First-principles data

With harmonic transition-state theory on optB88-vdW//rev-vdW-DF2, we obtain for the reaction Rh(acac)(CO)2* → Rh(acac)(CO)* + CO* on Rh(211) precovered with 7.9 O per nm² (1.78 nm² cell, acac: acetylacetonate) (remark: the same calculation in rev-vdW-DF2 missed its lab check on clean surfaces' barriers; may be too fast, as any rise to the separated fragments isn't counted) a log10 of the reaction probability per collision from the gas (300 °C, if the layer doesn't block it) of -0.4.

With harmonic transition-state theory on RPBE//rev-vdW-DF2, we obtain for the decomposition of surface-bound CH3CH(CH3)OH to surface-bound CH3C(CH3)OH and H on Mo(110) with 10.7 coadsorbed F atoms per nm² (lateral cell area: 1.12 nm²) (remark: the layer has a lower arrangement that the search missed; the barrier may be too high, as the path starts above the reactants' lowest state; the barrier may be too low, as DFT didn't follow the whole path; any barrier to entering the layer is left out; may be too fast, as any rise to the separated fragments isn't counted) a log10 of the reaction probability per collision from the gas (300 °C, if the layer doesn't block it) of -13.4.

Calculations on the reaction CH3CH2OH* → CH3CH2O* + H* on Ru(0001) precovered with 1.9 (MeCp) per nm² (1.59 nm² cell) with harmonic transition-state theory on r²SCAN+rVV10//rev-vdW-DF2 (remark: the same calculation in rev-vdW-DF2 missed its lab check on clean surfaces' barriers; any barrier to entering the layer is left out) yield a log10 of the reaction probability per collision from the gas (300 °C, if the layer doesn't block it) of -0.1.

Calculations on the elementary step H2* → 2H* on Ir(211) with an O precoverage of 9.1 × 10¹⁴ atoms/cm² (lateral cell area: 1.09 nm²) with harmonic transition-state theory on optB88-vdW//rev-vdW-DF2 (remark: the same calculation in rev-vdW-DF2 missed its lab check on clean surfaces' barriers; the layer has a lower arrangement that the search missed; the search may have missed a lower arrangement of the layer; the saddle is mainly another motion than the bond's breaking) yield a log10 of the reaction probability per collision from the gas (300 °C, if the layer doesn't block it) of -1.2.